{"formula": "Mg6SnO8", "sg": "Fm-3m", "xc": "PBEsol+D3(BJ)", "atomic volume [Å³ per atom]": 10.1}
{"formula": "Pt₂AsTe", "sg": "No. 187", "xc": "DFT-HSE06", "softest optical mode frequency at q = 0 (negative if unstable) [1/cm]": 39.67}
{"formula": "CoMn", "sg": "No. 187", "xc": "DFT-PBEsol", "atomic volume [Å³ per atom]": 10.0}
{"formula": "AgCsTe", "sg": "No. 187", "xc": "DFT-PBEsol", "reciprocal of the direction-averaged inverse hole effective mass [m0]": 0.237, "G_VRH [GPa]": 14.57, "polycrystalline Young's modulus (Hill) [GPa]": 37.02, "elastic modulus C11 [GPa]": 66.07, "elastic modulus C12 [GPa]": 31.90}
{"formula": "GaNaTe₂", "sg": "No. 140", "xc": "BEEF-vdW", "atomic volume [Å³ per atom]": 30.1}
{"formula": "KNa2VO4", "sg": "I-42m", "xc": "LDA+U", "remark": "without LO-TO splitting", "ω_max(Γ) [1/cm]": 833}
{"formula": "CsLiMnTe2", "sg": "I-4m2", "xc": "HSEsol", "remark": "not the ground state", "reciprocal of the direction-averaged inverse hole effective mass [m0]": 0.545, "G_VRH [GPa]": 13.32, "polycrystalline Young's modulus (Hill) [GPa]": 33.00, "elastic modulus C11 [GPa]": 46.27, "elastic modulus C12 [GPa]": 8.93, "elastic modulus C13 [GPa]": 12.76}
{"formula": "Pd₃W", "sg": "No. 139", "case": "at 5 gigapascals", "xc": "DFT-PBEsol", "softest optical mode frequency at q = 0 (negative if unstable) [1/cm]": 131.4}
{"formula": "Ag₂InYSr₂Se₆", "sg": "No. 8", "xc": "DFT-r2SCAN", "remark": "doubtful: this method may have relaxed the cell to another structure than the given one", "calculated minimum direct energy gap [eV]": 0.728}
{"formula": "AlLuBr₆", "sg": "No. 5", "xc": "rVV10", "atomic volume [Å³ per atom]": 30.3}
{"formula": "ScY₅Se₃S₃", "sg": "No. 8", "xc": "r²SCAN+rVV10", "atomic volume [Å³ per atom]": 21.9}
{"formula": "ordered SrSe₀.₈Te₀.₂", "sg": "No. 71", "case": "uniaxial [001] strain of +3.6%, laterally clamped", "xc": "DFT-PBEsol", "softest optical mode frequency at q = 0 (negative if unstable) [1/cm]": 56.78, "average ε_∞": 5.499, "n_avg (long-wavelength limit, mean over directions)": 2.345}
{"formula": "Ti3ZnCo2", "sg": "P4/mmm", "xc": "PET-OMat-S (machine-learned potential)", "G_VRH [GPa]": 38.98, "polycrystalline Young's modulus (Hill) [GPa]": 106.8, "elastic modulus C11 [GPa]": 177.4, "elastic modulus C12 [GPa]": 122.6, "elastic modulus C13 [GPa]": 122.6, "elastic modulus C33 [GPa]": 154.0}
{"formula": "Ir₂HfSc", "sg": "No. 12", "xc": "N12", "near-Fermi-level density of states (DOS, window half-width ≈ 0.4 eV) [states/eV per atom]": 0.557}
{"formula": "InNi₂Nb", "sg": "No. 225", "xc": "MN12-SX", "calculated band gap [eV]": 0.00}
{"formula": "TaWAu8", "sg": "Cmmm", "xc": "DFT-PBEsol", "softest optical mode frequency at q = 0 (negative if unstable) [1/cm]": 47.33}